AMSET without the carriers' screening of phonons (r2SCAN's bands fitted to HSE06's, with spin-orbit coupling) predicts that CIPS (copper indium thiophosphate) has a μn at 900 K from AMSET of 14 cm²/(V s), a peak n-type thermoelectric power factor S²σ at 900 K from AMSET of 3.2 μW/(cm K²), a thermoelectric power from AMSET for 10¹⁹ electrons/cm³ at 900 K of -320 uV/K, a peak n-type ZT at 900 K with an assumed lattice thermal conductivity of 0.25, an electron mobility μe at 900 K along the second-highest-mobility axis (AMSET) of 17 cm²/(V s) and an intrinsic electron–polar-phonon scattering rate at 900 K of 245.8 per ps.
HSE06 with spin-orbit coupling, on the junction's k-mesh predicts that Ca2PbGeN4 (space group #31) has a theoretical SOC-included band gap of the junction's host crystal of 1.37 eV.
Boltzmann equation in r2SCAN, with In's mass set to 27 gives InAl(BO3)2 (space group R-3) (temperature: 300, mass of: In, mass: 27.0) an average lattice thermal conductivity at 300 K (BTE, r2SCAN) with the atomic mass of one element changed of 29.73 W/m·K, a phonon thermal conductivity κph in the highest-κ direction at 300 K, from the Boltzmann equation with r2SCAN and a modified mass for one element of 32.18 W/m·K, a lattice thermal conductivity along the least conductive direction at 300 K (BTE, r2SCAN, one element's atomic mass modified) of 24.82 W/m·K, a κL,max/κL,min at 300 K (r²SCAN, BTE, mass of one element modified) of 1.30, a direction-averaged κL at 300 K without isotope scattering (r2SCAN phonon BTE, modified atomic mass for one element) of 30.03 W/m·K and a mean relative phonon linewidth at 300 K (BTE, r2SCAN, one element's mass changed) of 0.70 %.
r2SCAN+rVV10 predicts that defect chalcopyrite ZnGa2S4 (space group I-4) has a bulk modulus B of 54 GPa.
r2SCAN+rVV10 predicts that TiTa6Mo5 (space group P4/mmm) has a density of 13.46 g cm⁻³, an energy relative to competing phases of 30 meV/atom, a cohesive energy per atom of 7.22 eV atom⁻¹ and a N(EF) of 1.03 per eV per atom.
Boltzmann equation in PET-MAD, on a structure that the potential relaxed and DFT didn't gives ZnGaAsS (space group #160) (temperature: 300, grain: 20) a MLIP-BTE ⟨κ_lat⟩ at 300 K of 19.44 W/m·K, a κph at 300 K along the most thermally conductive direction, from the BTE using a machine learning potential (MLP) of 19.46 W/m·K, a LTC in the most thermally resistive direction at 300 K from the phonon Boltzmann equation with MLIP force constants of 19.42 W/m·K, a max/min LTC anisotropy at 300 K (MLIP-BTE) of 1.00, a mean phonon thermal conductivity κph at 300 K for isotopically pure material (Boltzmann transport, machine-learned force field) of 20.02 W/m·K and a mean frequency-normalised phonon linewidth at 300 K from MLIP-based Boltzmann transport of 1.32 %.
r2SCAN meta-GGA predicts that the (001) surface of La4Mg3Co2 (space group P2/m) has a surface formation energy of 0.71 J m⁻².
r2SCAN+rVV10 predicts that a (211)-oriented chalcopyrite lithium indium selenide surface (space group #122) has a surface formation energy of 0.68 J m⁻².
r2SCAN meta-GGA gives Sc3IrAg2 (space group #164) a formation enthalpy of -0.56 eV atom⁻¹.
r2SCAN meta-GGA gives Fe4O5 (space group Cmcm) (remark: the magnetic order is undecided) a maximum atomic magnetic moment μ_max of 3.68 μB, a net magnetization of 0.58 T, a Fermi-level spin polarization magnitude of 24 % and a FM stabilisation energy against the most favourable competing order of -96 meV per magnetic atom.
HSE06 hybrid DFT gives TlNbB2O6 (space group #33) a theoretical Eg^dir of 4.88 eV.
r2SCAN meta-GGA predicts that thortveitite-type indium germanate (space group #12) has an ε_elec from r2SCAN of 3.60.
Boltzmann equation in r2SCAN predicts that Al2SiSe (space group I-42d) has a relative coherence contribution to the lattice thermal conductivity at 300 K (BTE, r2SCAN) of 0.79 %, a r2SCAN anisotropy ratio (max/min) of the lattice thermal conductivity κL at 300 K of 1.06, a r2SCAN phonon thermal conductivity κph in the direction of poorest heat conduction at 300 K of 17.38 W/m·K, a mean fractional phonon linewidth ⟨Γ/ω⟩ at T = 300 K from r²SCAN of 0.8 % and a mean κ_lat at T = 300 K obtained by solving the phonon Boltzmann equation with r2SCAN force constants of 18.04 W/m·K.
r2SCAN meta-GGA gives Ti3B4 (space group Immm) a phonon contribution to the resistivity at T = 300 K along the best-conducting axis of 8.40 μΩ-cm.
r2SCAN+rVV10 predicts that RbAlF4 (rubidium tetrafluoroaluminate) (space group #127) has a formation enthalpy of -3.71 eV atom⁻¹.
r2SCAN meta-GGA gives Ba2ZnSe3 (space group #62) a magnetic moment of 0.00 μB/atom.